First-principles data

Q: What does a collision-limit estimate on PBE0-D3(BJ) give for the gas-phase reaction AlH2(NCO) → AlH2 + NCO (remark: not checked against measurements)?
A: The maximum possible log10 k∞ at 200 °C, k∞ in s⁻¹ is -37.8, the maximum possible log10 k∞ at 300 °C, k∞ in s⁻¹ is -28.0 and the maximum possible log10 k∞ at 400 °C, k∞ in s⁻¹ is -21.2.

Task: estimate the a collision-limit estimate on ωB97M(2)//PBE0-D3(BJ) result for the gas-phase reaction [MoBr4]2 → 2 MoBr4 (remark: not checked against measurements; a ground state's spin is unsure).
Answer: maximum possible log10 k∞ at 200 °C, k∞ in s⁻¹ 12.0

Task: estimate the a collision-limit estimate on PBE0-D3(BJ) result for the gas-phase reaction Si(OMe)3(acac) → Si(OMe)3 + acac (acac: acetylacetonato) (remark: not checked against measurements).
Answer: maximum possible log10 k∞ at 200 °C, k∞ in s⁻¹ -23.6, maximum possible log10 k∞ at 300 °C, k∞ in s⁻¹ -15.7 and maximum possible log10 k∞ at 400 °C, k∞ in s⁻¹ -10.2

Q: What does a collision-limit estimate on ωB97M-V//PBE0-D3(BJ) give for the gas-phase reaction RhI2 → RhI + I (remark: not checked against measurements; a ground state's spin is unsure; spin-orbit coupling is treated only roughly)?
A: The maximum possible log10 k∞ at 200 °C, k∞ in s⁻¹ is -1.9, the maximum possible log10 k∞ at 300 °C, k∞ in s⁻¹ is 1.2 and the maximum possible log10 k∞ at 400 °C, k∞ in s⁻¹ is 3.5.

Task: estimate the a collision-limit estimate on PBE0-D3(BJ) result for the gas-phase reaction InH → In + H (remark: not checked against measurements; spin-orbit coupling is treated only roughly).
Answer: maximum possible log10 k∞ at 200 °C, k∞ in s⁻¹ -10.7, maximum possible log10 k∞ at 300 °C, k∞ in s⁻¹ -6.2 and maximum possible log10 k∞ at 400 °C, k∞ in s⁻¹ -3.1

Task: estimate the a collision-limit estimate on ωB97M-V//PBE0-D3(BJ) result for the gas-phase reaction Sn(SMe)4 → Sn(SMe)3 + SMe (remark: not checked against measurements).
Answer: maximum possible log10 k∞ at 200 °C, k∞ in s⁻¹ -10.6, maximum possible log10 k∞ at 300 °C, k∞ in s⁻¹ -5.3 and maximum possible log10 k∞ at 400 °C, k∞ in s⁻¹ -1.5

Task: estimate the a collision-limit estimate on ωB97M-V//PBE0-D3(BJ) result for the gas-phase reaction [Zn(OtBu)2]2 → 2 Zn(OtBu)2 (remark: not checked against measurements).
Answer: maximum possible log10 k∞ at 200 °C, k∞ in s⁻¹ 0.8, maximum possible log10 k∞ at 300 °C, k∞ in s⁻¹ 4.3 and maximum possible log10 k∞ at 400 °C, k∞ in s⁻¹ 6.8

Q: What does a collision-limit estimate on ωB97M-V//PBE0-D3(BJ) give for the gas-phase reaction Se(CF3)2 → Se(CF3) + CF3 (remark: not checked against measurements)?
A: The maximum possible log10 k∞ at 200 °C, k∞ in s⁻¹ is -9.6, the maximum possible log10 k∞ at 300 °C, k∞ in s⁻¹ is -4.5 and the maximum possible log10 k∞ at 400 °C, k∞ in s⁻¹ is -1.0.

Q: What does a collision-limit estimate on ωB97M(2)//PBE0-D3(BJ) give for the gas-phase reaction FeCpI(CO)2 → FeI(CO)2 + Cp (remark: not checked against measurements; far from the other functionals; a ground state's spin is unsure)?
A: The maximum possible log10 k∞ at 200 °C, k∞ in s⁻¹ is -33.1, the maximum possible log10 k∞ at 300 °C, k∞ in s⁻¹ is -23.5 and the maximum possible log10 k∞ at 400 °C, k∞ in s⁻¹ is -16.8.

Task: estimate the a collision-limit estimate on ωB97M-V//PBE0-D3(BJ) result for the gas-phase reaction AlMeCl2(NH3) → AlMeCl2 + NH3 (remark: not checked against measurements).
Answer: maximum possible log10 k∞ at 200 °C, k∞ in s⁻¹ 2.7, maximum possible log10 k∞ at 300 °C, k∞ in s⁻¹ 5.2 and maximum possible log10 k∞ at 400 °C, k∞ in s⁻¹ 6.9

Task: estimate the a collision-limit estimate on r2SCAN-D4//PBE0-D3(BJ) result for the gas-phase reaction HfEt → Hf + Et (remark: not checked against measurements; spin-orbit coupling is treated only roughly).
Answer: maximum possible log10 k∞ at 200 °C, k∞ in s⁻¹ -7.8, maximum possible log10 k∞ at 300 °C, k∞ in s⁻¹ -3.6 and maximum possible log10 k∞ at 400 °C, k∞ in s⁻¹ -0.7

Q: What does a collision-limit estimate on CCSD(T)//PBE0-D3(BJ) give for the gas-phase reaction CdI → Cd + I (remark: not checked against measurements)?
A: The maximum possible log10 k∞ at 200 °C, k∞ in s⁻¹ is 4.4, the maximum possible log10 k∞ at 300 °C, k∞ in s⁻¹ is 6.0 and the maximum possible log10 k∞ at 400 °C, k∞ in s⁻¹ is 7.2.

Task: estimate the a collision-limit estimate on CCSD(T)//PBE0-D3(BJ) result for the gas-phase reaction HfCl3(Me-amd) → HfCl3 + Me-amd (Me-amd: N,N'-dimethylacetamidinato) (remark: not checked against measurements; the program warned about an electronic state).
Answer: maximum possible log10 k∞ at 200 °C, k∞ in s⁻¹ -38.4, maximum possible log10 k∞ at 300 °C, k∞ in s⁻¹ -28.4 and maximum possible log10 k∞ at 400 °C, k∞ in s⁻¹ -21.4

Task: estimate the a collision-limit estimate on ωB97M(2)//PBE0-D3(BJ) result for the gas-phase reaction GeCl3(NEt2) → GeCl2(NEt2) + Cl (remark: not checked against measurements).
Answer: maximum possible log10 k∞ at 200 °C, k∞ in s⁻¹ -23.8, maximum possible log10 k∞ at 300 °C, k∞ in s⁻¹ -16.6 and maximum possible log10 k∞ at 400 °C, k∞ in s⁻¹ -11.6

Q: What does a collision-limit estimate on CCSD(T)//PBE0-D3(BJ) give for the gas-phase reaction [Zn(NH2)2]2 → 2 Zn(NH2)2 (remark: not checked against measurements)?
A: The maximum possible log10 k∞ at 200 °C, k∞ in s⁻¹ is 2.3, the maximum possible log10 k∞ at 300 °C, k∞ in s⁻¹ is 5.2 and the maximum possible log10 k∞ at 400 °C, k∞ in s⁻¹ is 7.2.

Q: What does a collision-limit estimate on CCSD(T)//PBE0-D3(BJ) give for the gas-phase reaction TeF2 → TeF + F (remark: not checked against measurements; spin-orbit coupling is treated only roughly)?
A: The maximum possible log10 k∞ at 200 °C, k∞ in s⁻¹ is -22.6, the maximum possible log10 k∞ at 300 °C, k∞ in s⁻¹ is -15.9 and the maximum possible log10 k∞ at 400 °C, k∞ in s⁻¹ is -11.1.

Q: What does a collision-limit estimate on PBE0-D3(BJ) give for the gas-phase reaction Si3H8 → SiH2(SiH3) + SiH3 (remark: not checked against measurements)?
A: The maximum possible log10 k∞ at 200 °C, k∞ in s⁻¹ is -15.0, the maximum possible log10 k∞ at 300 °C, k∞ in s⁻¹ is -9.1 and the maximum possible log10 k∞ at 400 °C, k∞ in s⁻¹ is -5.0.

Q: What does a collision-limit estimate on r2SCAN-D4//PBE0-D3(BJ) give for the gas-phase reaction Ti(CF3)(NMe2)3 → Ti(CF3)(NMe2)2 + NMe2 (remark: not checked against measurements; a species has a lower, rearranged form)?
A: The maximum possible log10 k∞ at 200 °C, k∞ in s⁻¹ is -17.2, the maximum possible log10 k∞ at 300 °C, k∞ in s⁻¹ is -10.5 and the maximum possible log10 k∞ at 400 °C, k∞ in s⁻¹ is -5.8.

Q: What does a collision-limit estimate on r2SCAN-D4//PBE0-D3(BJ) give for the gas-phase reaction SiF3Cl → SiF3 + Cl (remark: not checked against measurements)?
A: The maximum possible log10 k∞ at 200 °C, k∞ in s⁻¹ is -35.8, the maximum possible log10 k∞ at 300 °C, k∞ in s⁻¹ is -26.5 and the maximum possible log10 k∞ at 400 °C, k∞ in s⁻¹ is -20.1.

Task: estimate the a collision-limit estimate on CCSD(T)//PBE0-D3(BJ) result for the gas-phase reaction WFCl5 → WCl5 + F (remark: not checked against measurements; spin-orbit coupling is treated only roughly).
Answer: maximum possible log10 k∞ at 200 °C, k∞ in s⁻¹ -22.0, maximum possible log10 k∞ at 300 °C, k∞ in s⁻¹ -15.2 and maximum possible log10 k∞ at 400 °C, k∞ in s⁻¹ -10.4

Task: estimate the a collision-limit estimate on ωB97M(2)//PBE0-D3(BJ) result for the gas-phase reaction Sn(triaz)2 → Sn(triaz) + triaz (triaz: 1,3-diisopropyltriazenido) (remark: not checked against measurements).
Answer: maximum possible log10 k∞ at 200 °C, k∞ in s⁻¹ -11.4, maximum possible log10 k∞ at 300 °C, k∞ in s⁻¹ -5.6 and maximum possible log10 k∞ at 400 °C, k∞ in s⁻¹ -1.5

Task: estimate the a collision-limit estimate on r2SCAN-D4//PBE0-D3(BJ) result for the gas-phase reaction Rh(thd)(cod) → Rh(thd) + cod (cod: 1,5-cyclooctadiene, thd: 2,2,6,6-tetramethyl-3,5-heptanedionato) (remark: not checked against measurements; the functionals disagree widely; a ground state's spin is unsure; the program warned about an electronic state).
Answer: maximum possible log10 k∞ at 200 °C, k∞ in s⁻¹ -23.1, maximum possible log10 k∞ at 300 °C, k∞ in s⁻¹ -15.4 and maximum possible log10 k∞ at 400 °C, k∞ in s⁻¹ -10.0

Task: estimate the a collision-limit estimate on r2SCAN-D4//PBE0-D3(BJ) result for the gas-phase reaction GaMe2Et → GaMe2 + Et (remark: not checked against measurements).
Answer: maximum possible log10 k∞ at 200 °C, k∞ in s⁻¹ -10.4, maximum possible log10 k∞ at 300 °C, k∞ in s⁻¹ -5.2 and maximum possible log10 k∞ at 400 °C, k∞ in s⁻¹ -1.6

Task: estimate the a collision-limit estimate on ωB97M(2)//PBE0-D3(BJ) result for the gas-phase reaction RuCpEt(CO)2 → RuCpEt(CO) + CO (remark: not checked against measurements).
Answer: maximum possible log10 k∞ at 200 °C, k∞ in s⁻¹ 2.0, maximum possible log10 k∞ at 300 °C, k∞ in s⁻¹ 4.7 and maximum possible log10 k∞ at 400 °C, k∞ in s⁻¹ 6.7